- BN (space group #216), Mg atom occupying a B lattice site, charge state -1: PBEsol isotropic on-site force constant of Mg 29.5 eV/Å²
- AlN, Mg atom occupying an Al lattice site, charge state -1: r²SCAN minimum principal value of the onsite force-constant tensor Φ$_{ii}$ of the magnesium atom 13.4 eV/Å², intermediate principal on-site spring constant k$_{mid}$ of magnesium 15.7 eV/Å², on-site force constant of Mg along the stiffest direction 15.7 eV/Å²
- β-Ga$_2$O$_3$, Mg atom occupying a Ga lattice site, Ga_oct site, defect charge -1: PBEsol minimum principal value of the onsite force-constant tensor Φ$_{ii}$ of the magnesium atom 9.1 eV/Å², intermediate principal on-site spring constant k$_{mid}$ of magnesium 12.9 eV/Å², on-site force constant of Mg along the stiffest direction 13.2 eV/Å²
- AlAs, interstitial Mg atom, charge state +2: r²SCAN isotropic on-site force constant of Mg 8.1 eV/Å²